First-principles data

r2SCAN predicts that Ru4Si3Ge [R3, no. 146] has an energy of mixing from RuSi and RuGe in the P213 structure of 11.29 meV/atom.